First-principles data

With r2SCAN+rVV10, we obtain for bare InP(110) following bromine adsorption, 2.7 × 10¹⁴ cm⁻² Br added (1.47 nm² cell) (remark: a rebuilt layer, which a real surface needn't reach; from a provisional projection) a mean ICOHP of the intact In–P back bonds before modification, for surface In bonded to 1 Br of the added atoms of -4.62 eV and an ICOHP_avg,after of retained In–P back bonds for surface In coordinated by 1 added Br of -4.59 eV.